[HSEsol] hexagonal BaMnO3 (No. 186): theoretical minimum direct band gap = 3.99 eV
[revPBE] CsCl-type TiFe: longitudinal velocity of sound = 6.91 km s⁻¹, transverse speed of sound = 3.84 km s⁻¹, Debye temperature = 536 K [lab value: Debye temperature = 529 K (CsCl type, Mossbauer lattice temperature from 78-295 K slope, bare Fe atom mass assumed, 57Fe Mossbauer recoil-free fraction)]